Simulation summary

Within DFT-r2SCAN, a neutral N interstitial in CuAu7 (Fm-3m) (32-atom cell) is found to have a maximum atomic displacement in the host lattice of 0.265 Å.